Q: What does LDA+SOC give for the Fe-Co-Sn compound Fe3CoSn8 in P422 (remark: doubtful)?
A: The magnetic moment is 0.11 μ_B/atom.

Task: estimate the MACE-MPA-0+D3(BJ) (machine-learned potential) result for Cs2NaSbSe4 in I-42m.
Answer: formation enthalpy -0.86 eV/atom

Task: estimate the rMS-RPBEl result for Cs2Al2As2S in C2/m (at 4 GPa).
Answer: mean atomic volume 27.6 Å^3/atom

Task: estimate the DFT (r2SCAN) result for ZnSiAs2 (zinc silicon arsenide) in R3m (at 1.5 GPa).
Answer: volume change -2.016 %

Task: estimate the r2SCAN+SOC result for Ca2PtAuP2 (calcium platinum gold phosphide) in Amm2.
Answer: theoretical bandgap energy 0.00 eV

Q: What does PET-OMat-S (machine-learned potential) give for the Ag-Al compound AgAl5 in Pmmm (remark: without LO-TO splitting)?
A: The top zone-centre optical mode is 302 cm^-1.

Q: What does DFT (r2SCAN) give for Sr2CN2F2 in P-3m1?
A: The mean atomic volume is 16.9 Å^3/atom.

Q: What does r2SCAN+D3(BJ) give for MgGeP2O8 in C2/m (+2% uniaxial strain along [001])?
A: The lowest optical-branch frequency at the BZ center (negative for an imaginary mode) is 149.9 cm^-1, the direction-averaged optical dielectric constant is 2.899 and the static refractive index n(0) averaged over directions is 1.703.

Task: estimate the DFT-PBEsol result for CaMgPd2Si2 (calcium magnesium palladium silicide) in P-3m1 (on the lattice of CaMgPd2Ga2).
Answer: basal-plane ρe-ph at 300 K 14.59 μΩ cm, c-axis electron-phonon resistivity at 300 K 62.01 μΩ cm, total EPC strength λ 0.524 and electronic MFP λe (T = 300 K) 7.115 nm

Task: estimate the DFT-PBEsol result for In2Al3P2As3 in R3m.
Answer: C13 38.39 GPa, C33 135.2 GPa, C44 31.06 GPa, ν (Hill average) 0.281, Vickers hardness (empirical model) 5.384 GPa and vL (polycrystal) 5.313 km/s

Q: What does r2SCAN+SOC give for Cd4SSe2Te in R3m?
A: The formation enthalpy is -0.70 eV/atom.

Task: estimate the PET-OMAD-S (machine-learned potential) result for rutile stannic oxide (-3% uniaxial strain along [110]).
Answer: strain energy 11.58 meV/atom and uniaxial stress (tension positive) -10.44 GPa

Q: What does DFT (r2SCAN) give for NaBiHf2O6 (sodium bismuth hafnium oxide) in R3 (+2% uniaxial strain along [11-20]) (remark: without LO-TO splitting)?
A: The top zone-centre optical mode is 793 cm^-1.

Task: estimate the PET-OMAD-S (machine-learned potential) result for InGa3As2Sb2 in Amm2 (at 2 GPa).
Answer: mean atomic volume 26.1 Å^3/atom

Task: estimate the DFT (r2SCAN) result for the Zr-V-W compound ZrVW in Imma.
Answer: formation enthalpy -0.07 eV/atom

Task: estimate the hybrid DFT (HSE06) result for RbNaHgF6 (rubidium sodium mercury fluoride) in P312.
Answer: formation enthalpy -1.65 eV/atom